Calculated properties

r2SCAN meta-GGA run on beta-carborundum, Ge_C center, q = +2, 2 unpaired spins (remark: rough, as its electronic state depends on the k-points) finished: Ge self-force constant along the softest principal axis = 17.1 eV/Å², intermediate principal on-site spring constant k_mid of germanium = 17.1 eV/Å², on-site force constant of Ge along the stiffest direction = 25.6 eV/Å²